DFT results

fcc Fe by DFT-HSE06 → density of states within about 0.4 eV of the Fermi level 0.557 states/eV per atom, spin polarisation near the Fermi level -61.08 %, largest spin moment on one atom 3.091 μB [measured: ordered moment = 0.7 μB (fcc, for Fe, metastable fcc phase)]
V6PtIn in Pm-3, Pd substituting for Pt, 1 in 4 by DFT-r2SCAN → density of states within about 0.4 eV of the Fermi level 1.189 states/eV per atom
BaMnPtO6 in P312, no. 149 by DFT-PBEsol → elastic constant C44 33.45 GPa, largest spin moment on one atom 1.697 μB, Poisson's ratio (Hill average) 0.336, longitudinal speed of sound in a polycrystal 4.848 km/s, transverse speed of sound in a polycrystal 2.410 km/s, elastic Debye temperature 333.6 K
InGa3P3As in R3m, no. 160, neutral P on the Ga site (site 2 of 3), 32 atoms/cell by TASK → calculated gap between filled and empty levels 0.000 eV